DFT results

rVV10 gives monoclinic SnGeBi₄Se₈ [C2/m] (remark: doubtful: the gap is so narrow that the bands may be inverted) an effective mass of electrons of 0.13 m_e.
GLLB-SC predicts that Y3In5N8 [Cmm2] has an effective mass of electrons of 0.21 m_e.
optB86b-vdW gives monoclinic AlSc₃N₄ [Pm] (in the unit cell of In₃AlN₄) (remark: doubtful) an effective mass of electrons of 1.35 m_e.
DFT-PBE gives monoclinic SnGeSi₄N₈ [Pm] ((001) biaxial strain, ε_∥ = -3%, ε_⊥ = 0) an effective mass of electrons of 0.50 m_e.
DFT-PBEsol predicts that Sc3InN4 [C2/m] (+2.25% biaxial strain in the (001) plane) has an effective mass of electrons of 0.56 m_e.
DFT-r2SCAN predicts that monoclinic SiGe₅N₈ [Cc] ((001) biaxial strain, ε_∥ = -2.4%, ε_⊥ = 0) has an effective mass of electrons of 0.32 m_e.
DFT-PBEsol gives hexagonal Li₃N [P6/mmm] (remark: doubtful) an effective mass of electrons of 0.31 m_e.
rev-vdW-DF2 gives monoclinic Mo₄SSe₇ [Pm] (remark: doubtful) an effective mass of electrons of 0.62 m_e.
DFT-PBE gives rock-salt PbSe [Fm-3m] (+1.6% equibiaxial strain in (001)) an effective mass of electrons of 0.14 m_e. When unstrained PbSe (Fm-3m) is measured, the electron mass is 0.07 m_e (300 K).
DFT-PBEsol predicts that tetragonal AgRbCl₂ [P4/mmm] has an effective mass of electrons of 0.32 m_e.
DFT-PBEsol gives Ga6AlP3As4 [R3m] (+2% biaxial strain in the (0001) plane, other dimensions held) an effective mass of electrons of 0.07 m_e.
DFT-r2SCAN gives rhombohedral Al₂YLaO₆ [R32] an effective mass of electrons of 1.27 m_e.
DFT-PBE predicts that trigonal Zn₅MgS₆ [P3m1] has an effective mass of electrons of 0.19 m_e.
revTPSS gives orthorhombic NbBiSn₂O₆ [Pmm2] (remark: doubtful) an effective mass of electrons of 0.68 m_e.
PBE+D3(BJ) gives orthorhombic BAl₂PAs₂ [Imm2] an effective mass of electrons of 0.35 m_e.
PBE+D3(BJ) gives hexagonal MoWS₄ [P-6m2] (uniaxial [11-20] strain of -1%) (remark: doubtful) an effective mass of electrons of 0.54 m_e.
DFT-PBE gives rhombohedral ZnY₂P₂Br₂ [R3m] (in the unit cell of Y₂CdP₂Br₂) (remark: doubtful: the gap is so narrow that the bands may be inverted) an effective mass of electrons of 0.22 m_e.
DFT-r2SCAN predicts that trigonal GeSi₃ [P3m1] (+3% equibiaxial strain in (0001)) (remark: doubtful) has an effective mass of electrons of 0.13 m_e.
DFT-PBEsol gives RbMg4LaAs4 [P2/m] (remark: doubtful) an effective mass of electrons of 0.40 m_e.
DFT-PBE predicts that tetragonal SnHfPb₂O₆ [P4/mmm] has an effective mass of electrons of 0.31 m_e.
DFT-PBEsol gives β-Ge₃N₄ an effective mass of electrons of 0.23 m_e.
DFT-PBE predicts that Hf8O13 [R-3] (-0.8% biaxial strain in the (10-10) plane) (remark: doubtful) has an effective mass of electrons of 0.64 m_e.
DFT-PBEsol gives tetragonal NbNaO₃ [P4/mbm] (+1% equibiaxial strain in (100)) an effective mass of electrons of 0.40 m_e.
DFT-PBEsol predicts that rhombohedral Ga₃AlO₆ [R3] ((10-10) biaxial strain, ε_∥ = +1.6%, ε_⊥ = 0) has an effective mass of electrons of 0.26 m_e.
DFT-PBE gives Sc3TaO7 [C2221] an effective mass of electrons of 1.48 m_e.
DFT-r2SCAN predicts that rhombohedral MnCaLi₃P₃ [R-3] has an effective mass of electrons of 1.17 m_e.
PBE+D3 gives monoclinic GeSiN₂O [Cm] (uniaxial [100] strain of -3%) an effective mass of electrons of 0.46 m_e.
GLLB-SC predicts that Hf3ZrO8 [P-4m2] (remark: doubtful: the result may have an error that comes from the set-up or the analysis) has an effective mass of electrons of 1.24 m_e.
DFT-r2SCAN gives InBN2 [R3m] an effective mass of electrons of 0.19 m_e.
DFT (LDA) gives cubic perovskite YAlO3 [Pm-3m] an effective mass of electrons of 0.44 m_e.
DFT-PBE gives Ge2OF5 [C2/m] an effective mass of electrons of 0.57 m_e.
PBE+D3 predicts that tetragonal BaLi₄Se₂I₂ [P4/mmm] has an effective mass of electrons of 0.46 m_e.